Calculations on the Hf₃Si–a-ZrO₂ interface with r²SCAN (remark: a learned potential made the glass) yield an electrode work function (WF) after interface cleavage of 3.61 eV and a work per unit area to separate the interface without relaxation of 3.85 J/m².
With r²SCAN, we obtain for the IrTa–a-HfO₂ interface (remark: a learned potential made the glass) an electrode work function (WF) after interface cleavage of 4.11 eV and a work per unit area to separate the interface without relaxation of 3.53 J/m².
With r²SCAN, we obtain for the TiY–a-Al₂O₃ interface (remark: a learned potential made the glass) an electrode work function (WF) after interface cleavage of 2.96 eV and a work per unit area to separate the interface without relaxation of 3.81 J/m².
With r²SCAN, we obtain for the Be₃Zr–a-HfO₂ interface (remark: a learned potential made the glass) an electrode work function (WF) after interface cleavage of 3.76 eV and a work per unit area to separate the interface without relaxation of 3.28 J/m².
Calculations on the CaCd–a-ZrO₂ interface with r²SCAN (remark: a learned potential made the glass) yield an electrode work function (WF) after interface cleavage of 2.88 eV and a work per unit area to separate the interface without relaxation of 2.71 J/m².
With r²SCAN, we obtain for the CoPb–a-Al₂O₃ interface (remark: a learned potential made the glass) an electrode work function (WF) after interface cleavage of 3.93 eV and a work per unit area to separate the interface without relaxation of 0.182 J/m².
Calculations on the Re₃W–a-Al₂O₃ interface with r²SCAN (remark: a learned potential made the glass) yield an electrode work function (WF) after interface cleavage of 4.38 eV and a work per unit area to separate the interface without relaxation of 2.14 J/m².
Calculations on Ni3Pt on amorphous HfSiO4 with r²SCAN (remark: a learned potential made the glass) yield an electrode work function (WF) after interface cleavage of 4.61 eV and a work per unit area to separate the interface without relaxation of 1.05 J/m².
With r²SCAN, we obtain for the MoRe–a-HfO₂ interface (remark: a learned potential made the glass) an electrode work function (WF) after interface cleavage of 4.05 eV and a work per unit area to separate the interface without relaxation of 2.81 J/m².
With r²SCAN, we obtain for Ir3Sb on amorphous Al2O3 (remark: a learned potential made the glass) an electrode work function (WF) after interface cleavage of 4.52 eV and a work per unit area to separate the interface without relaxation of 0.323 J/m².
Calculations on the Zr₃Nb–a-Al₂O₃ interface with r²SCAN (remark: a learned potential made the glass) yield an electrode work function (WF) after interface cleavage of 3.39 eV and a work per unit area to separate the interface without relaxation of 3.67 J/m².
Calculations on the Cr₃Mo–a-Al₂O₃ interface with r²SCAN (remark: a learned potential made the glass) yield an electrode work function (WF) after interface cleavage of 3.97 eV and a work per unit area to separate the interface without relaxation of 2.65 J/m².
Calculations on VZr on amorphous ZrO2 with r²SCAN (remark: a learned potential made the glass) yield an electrode work function (WF) after interface cleavage of 3.61 eV and a work per unit area to separate the interface without relaxation of 4.21 J/m².
With r²SCAN, we obtain for the AuPt–a-HfO₂ interface (remark: a learned potential made the glass) an electrode work function (WF) after interface cleavage of 5.29 eV and a work per unit area to separate the interface without relaxation of 1.14 J/m².
Calculations on the Au₃Nb–a-HfO₂ interface with r²SCAN (remark: a learned potential made the glass) yield an electrode work function (WF) after interface cleavage of 4.68 eV and a work per unit area to separate the interface without relaxation of 0.827 J/m².
Calculations on the Nb₃Cu–a-ZrO₂ interface with r²SCAN (remark: a learned potential made the glass) yield an electrode work function (WF) after interface cleavage of 3.87 eV and a work per unit area to separate the interface without relaxation of 2.94 J/m².
Calculations on the AuIr–a-ZrO₂ interface with r²SCAN (remark: a learned potential made the glass) yield an electrode work function (WF) after interface cleavage of 4.95 eV and a work per unit area to separate the interface without relaxation of 0.650 J/m².
With r²SCAN, we obtain for the BaCo–a-ZrO₂ interface (remark: a learned potential made the glass) an electrode work function (WF) after interface cleavage of 2.32 eV and a work per unit area to separate the interface without relaxation of 2.50 J/m².
Calculations on the GaIn–a-Al₂O₃ interface with r²SCAN (remark: a learned potential made the glass) yield an electrode work function (WF) after interface cleavage of 4.02 eV and a work per unit area to separate the interface without relaxation of 0.545 J/m².
Calculations on NbTc on amorphous Al2O3 with r²SCAN (remark: a learned potential made the glass) yield an electrode work function (WF) after interface cleavage of 3.91 eV and a work per unit area to separate the interface without relaxation of 2.71 J/m².
With r²SCAN, we obtain for the CaHf–a-ZrO₂ interface (remark: a learned potential made the glass) an electrode work function (WF) after interface cleavage of 2.97 eV and a work per unit area to separate the interface without relaxation of 3.39 J/m².
Calculations on the LaPt–a-Al₂O₃ interface with r²SCAN (remark: a learned potential made the glass) yield an electrode work function (WF) after interface cleavage of 2.54 eV and a work per unit area to separate the interface without relaxation of 2.27 J/m².
With r²SCAN, we obtain for the HfSr–a-ZrO₂ interface (remark: a learned potential made the glass) an electrode work function (WF) after interface cleavage of 2.73 eV and a work per unit area to separate the interface without relaxation of 3.11 J/m².
With r²SCAN, we obtain for the Be₃Co–a-ZrO₂ interface (remark: a learned potential made the glass) an electrode work function (WF) after interface cleavage of 3.97 eV and a work per unit area to separate the interface without relaxation of 3.18 J/m².
With r²SCAN, we obtain for the In₃Hf–a-Al₂O₃ interface (remark: a learned potential made the glass) an electrode work function (WF) after interface cleavage of 4.04 eV and a work per unit area to separate the interface without relaxation of 0.663 J/m².
Calculations on Bi3Cu on amorphous HfO2 with r²SCAN (remark: a learned potential made the glass) yield an electrode work function (WF) after interface cleavage of 4.08 eV and a work per unit area to separate the interface without relaxation of 0.210 J/m².
With r²SCAN, we obtain for the Ir₃Ca–a-Al₂O₃ interface (remark: a learned potential made the glass) an electrode work function (WF) after interface cleavage of 2.51 eV and a work per unit area to separate the interface without relaxation of 1.92 J/m².
Calculations on the La₃Ir–a-ZrO₂ interface with r²SCAN (remark: a learned potential made the glass) yield an electrode work function (WF) after interface cleavage of 2.70 eV.
Calculations on Sb3Y on amorphous HfO2 with r²SCAN (remark: a learned potential made the glass) yield an electrode work function (WF) after interface cleavage of 3.54 eV and a work per unit area to separate the interface without relaxation of 1.33 J/m².
Calculations on the BaMo–a-ZrO₂ interface with r²SCAN (remark: a learned potential made the glass) yield an electrode work function (WF) after interface cleavage of 2.40 eV and a work per unit area to separate the interface without relaxation of 2.69 J/m².
Calculations on the CoTi–a-HfO₂ interface with r²SCAN (remark: a learned potential made the glass) yield an electrode work function (WF) after interface cleavage of 3.50 eV and a work per unit area to separate the interface without relaxation of 3.46 J/m².
Calculations on Cr3Ir on amorphous HfO2 with r²SCAN (remark: a learned potential made the glass) yield an electrode work function (WF) after interface cleavage of 4.21 eV and a work per unit area to separate the interface without relaxation of 3.00 J/m².